crystal & system & method & remark & result \\
\hline
amorphous In-Ga-Zn oxide (In:Ga:Zn = 4:1:1) & In atom (bonded to 6 O; 3.97 Å from the defect) at interstitial H (charge +1; as a hydroxyl; nearest metals Zn at 2.5 Å, In at 2.6 Å, In at 2.6 Å, In at 3.3 Å and Zn at 3.4 Å) & LAK on r²SCAN geometries & such values missed their lab check, which had only other elements; a learned potential made the glass; the sign means little, as η is near 1 & indium-115 quadrupolar coupling C_Q 236 MHz \\
amorphous In-Zn oxide (In:Zn = 2:1) & In atom (bonded to 5 O; to 6 O without the defect; 2.45 Å from the defect) at an O vacancy holding two H (charge +2; as one H on metal and a hydroxyl; the missing O was bonded to 4 In; nearest metals In at 1.9 Å, In at 2.0 Å, In at 2.4 Å, In at 2.6 Å and In at 3.3 Å) & r2SCAN & such values missed their lab check, which had only other elements; a learned potential made the glass; includes a lasting rearrangement of the glass & indium-115 quadrupolar coupling C_Q 271 MHz; η (EFG) 0.41 \\
amorphous multicomponent oxide with In, Ga and Zn cations in a mole ratio of 2:1:3 & In atom (bonded to 5 O; 2.90 Å from the defect) at interstitial H (charge -1; as a hydroxyl; nearest metals Ga at 2.3 Å, In at 2.7 Å, Zn at 2.7 Å, In at 2.9 Å and In at 3.0 Å) & HSE06 on r²SCAN geometries & such values missed their lab check, which had only other elements; a learned potential made the glass; the structure isn't a minimum in HSE06; it may ionize in a larger cell; metals trap two of the electrons, and in HSE06 such forms are almost never as stable as charge +1 & indium-115 quadrupolar coupling C_Q -238 MHz \\
amorphous In-Ga oxide (In:Ga = 1:1) & In atom (bonded to 5 O at 2.07 to 2.28 Å), defect-free, quenched sample 8 & LAK on r²SCAN geometries & such values missed their lab check, which had only other elements; a learned potential made the glass & indium-115 quadrupolar coupling C_Q 331 MHz \\
amorphous multicomponent oxide with In, Ga and Zn cations in a mole ratio of 1:2:1 & In atom (bonded to 6 O; 3.84 Å from the defect) at an O vacancy holding one H (charge +1; as H on metal; the missing O was bonded to 1 In and 2 Zn; nearest metals Zn at 1.9 Å, In at 1.9 Å, Zn at 1.9 Å, Ga at 3.5 Å and Ga at 3.7 Å) & r2SCAN & such values missed their lab check, which had only other elements; a learned potential made the glass; includes a lasting rearrangement of the glass & indium-115 quadrupolar coupling C_Q -85 MHz; η (EFG) 0.74 \\
amorphous ternary oxide containing indium and gallium in a mole ratio of 3 to 1 & In atom (bonded to 6 O at 2.12 to 2.38 Å), sample 5, generated by quenching, no defect introduced & LAK on r²SCAN geometries & such values missed their lab check, which had only other elements; a learned potential made the glass & indium-115 quadrupolar coupling C_Q -174 MHz \\
amorphous ternary oxide containing indium and gallium in a mole ratio of 2 to 1 & In atom (bonded to 6 O; to 7 O without the defect; 3.15 Å from the defect) at interstitial H (charge -1; as a hydroxyl; nearest metals Ga at 2.4 Å, In at 2.6 Å, Ga at 2.8 Å, In at 3.0 Å and In at 3.1 Å) & r2SCAN & such values missed their lab check, which had only other elements; a learned potential made the glass; metals trap two of the electrons, and in HSE06 such forms are almost never as stable as charge +1 & indium-115 quadrupolar coupling C_Q 312 MHz; η (EFG) 0.34 \\
amorphous ternary oxide containing indium and zinc in a mole ratio of 5 to 1 & In atom (bonded to 6 O at 2.04 to 2.39 Å), sample 5, generated by quenching, no defect introduced & r²SCAN with semicore states & such values missed their lab check, which had only other elements; a learned potential made the glass & indium-115 quadrupolar coupling C_Q -350 MHz \\
amorphous ternary oxide containing indium and gallium in a mole ratio of 1 to 2 & In atom (neighbours O at 2.12, 2.12, 2.15, 2.20, 2.23 and 2.38 Å; nearest metal Ga at 3.07 Å; 2.59 Å from the defect) at interstitial H (charge +1; as a hydroxyl; nearest metals Ga at 2.4 Å, Ga at 2.5 Å, In at 2.6 Å, Ga at 2.9 Å and In at 3.3 Å) & r2SCAN & such values missed their lab check, which had only other elements; a learned potential made the glass; includes a lasting rearrangement of the glass & indium-115 quadrupolar coupling C_Q 178 MHz; η (EFG) 0.71 \\
amorphous multicomponent oxide with In, Ga and Zn cations in a mole ratio of 3:2:1 & In atom (bonded to 6 O at 2.10 to 2.41 Å), sample 3, generated by quenching, no defect introduced & r²SCAN with semicore states & such values missed their lab check, which had only other elements; a learned potential made the glass & indium-115 quadrupolar coupling C_Q -143 MHz \\
amorphous form of In2O3 & In atom (bonded to 6 O; 2.92 Å from the defect) at an O vacancy holding two H (charge 0; as two H on metals; the missing O was bonded to 4 In; nearest metals In at 2.0 Å, In at 2.2 Å, In at 2.3 Å, In at 2.4 Å and In at 3.3 Å) & LAK on r²SCAN geometries & such values missed their lab check, which had only other elements; a learned potential made the glass & indium-115 quadrupolar coupling C_Q 198 MHz \\
amorphous ternary oxide containing indium and zinc in a mole ratio of 1 to 5 & In atom (bonded to 5 O; 2.83 Å from the defect) at an O vacancy holding two H (charge 0; as two H on metals; the missing O was bonded to 2 In and 2 Zn; nearest metals Zn at 2.1 Å, Zn at 2.1 Å, In at 2.2 Å, In at 2.8 Å and Zn at 3.2 Å) & HSE06 on r²SCAN geometries & such values missed their lab check, which had only other elements; a learned potential made the glass & indium-115 quadrupolar coupling C_Q 263 MHz \\
amorphous In-Ga-Zn oxide (In:Ga:Zn = 2:3:1) & In atom (bonded to 5 O; 3.95 Å from the defect) at interstitial H (charge +1; as a hydroxyl; nearest metals Ga at 2.4 Å, Ga at 2.6 Å, In at 2.7 Å, Ga at 2.8 Å and Ga at 3.0 Å) & r2SCAN & such values missed their lab check, which had only other elements; a learned potential made the glass & indium-115 quadrupolar coupling C_Q 163 MHz; η (EFG) 0.79 \\
amorphous multicomponent oxide with In, Ga and Zn cations in a mole ratio of 10:1:1 & In atom (bonded to 6 O; to 5 O without the defect; 2.20 Å from the defect) at an O vacancy (charge +2; the missing O was bonded to 4 In; nearest metals In at 2.1 Å, In at 2.2 Å, In at 2.5 Å, In at 2.7 Å and In at 3.0 Å) & HSE06 on r²SCAN geometries & such values missed their lab check, which had only other elements; a learned potential made the glass; includes a lasting rearrangement of the glass & indium-115 quadrupolar coupling C_Q -166 MHz \\
amorphous multicomponent oxide with In, Ga and Zn cations in a mole ratio of 3:1:2 & In atom (bonded to 6 O; 3.58 Å from the defect) at an O vacancy with one H 2.3 Å away (charge -1; as H on metal; the missing O was bonded to 3 In and 1 Ga; the metals nearest to the vacant site are Ga at 1.8 Å, In at 2.1 Å, In at 2.3 Å, In at 2.7 Å and Zn at 3.0 Å) & LAK on r²SCAN geometries & such values missed their lab check, which had only other elements; a learned potential made the glass; the structure isn't a minimum in HSE06; it may ionize in a larger cell; metals trap two of the electrons, and in HSE06 such forms are almost never as stable as charge +1 & indium-115 quadrupolar coupling C_Q 206 MHz \\
amorphous multicomponent oxide with In, Ga and Zn cations in a mole ratio of 1:4:1 & In atom (bonded to 5 O; 3.44 Å from the defect) at an O vacancy (charge +2; the missing O was bonded to 2 Ga and 1 Zn; nearest metals Ga at 2.0 Å, Ga at 2.3 Å, Ga at 2.6 Å, Zn at 2.7 Å and In at 3.4 Å) & HSE06 on r²SCAN geometries & such values missed their lab check, which had only other elements; a learned potential made the glass; includes a lasting rearrangement of the glass & indium-115 quadrupolar coupling C_Q 221 MHz \\
amorphous In-Ga-Zn oxide (In:Ga:Zn = 3:1:1) & In atom (bonded to 6 O; 2.93 Å from the defect) at an O vacancy holding two H (charge 0; as two H on metals; the missing O was bonded to 2 In and 1 Ga; nearest metals In at 1.8 Å, Ga at 2.0 Å, In at 2.9 Å, Zn at 3.1 Å and In at 3.3 Å) & r2SCAN & such values missed their lab check, which had only other elements; a learned potential made the glass; includes a lasting rearrangement of the glass & indium-115 quadrupolar coupling C_Q 154 MHz; η (EFG) 0.75 \\
amorphous multicomponent oxide with In, Ga and Zn cations in a mole ratio of 1:1:4 & In atom (bonded to 5 O; 3.80 Å from the defect) at an O vacancy with one H 4.2 Å away (charge -1; as H on metal; the missing O was bonded to 1 In and 3 Zn; the metals nearest to the vacant site are Ga at 1.5 Å, In at 1.8 Å, Zn at 2.5 Å, Zn at 2.6 Å and Zn at 3.3 Å) & LAK on r²SCAN geometries & such values missed their lab check, which had only other elements; a learned potential made the glass; metals trap two of the electrons, and in HSE06 such forms are almost never as stable as charge +1 & indium-115 quadrupolar coupling C_Q -50 MHz \\
amorphous multicomponent oxide with In, Ga and Zn cations in a mole ratio of 2:1:2 & In atom (neighbours O at 2.06, 2.08, 2.10, 2.15 and 2.26 Å; nearest metal Zn at 3.05 Å; 2.67 Å from the defect) at interstitial H (charge +1; as a hydroxyl; nearest metals Zn at 2.5 Å, In at 2.6 Å, In at 2.7 Å, Zn at 2.9 Å and In at 3.1 Å) & r2SCAN & such values missed their lab check, which had only other elements; a learned potential made the glass & indium-115 quadrupolar coupling C_Q 186 MHz; η (EFG) 0.78 \\
amorphous In-Zn oxide (In:Zn = 1:1) & In atom (bonded to 6 O; 3.16 Å from the defect) at interstitial H (charge -1; as H on metal; nearest metals Zn at 1.6 Å, Zn at 1.6 Å, In at 2.9 Å, In at 2.9 Å and In at 3.2 Å) & HSE06 on r²SCAN geometries & such values missed their lab check, which had only other elements; a learned potential made the glass; usually not the lowest form at this charge; includes a lasting rearrangement of the glass & indium-115 quadrupolar coupling C_Q -162 MHz \\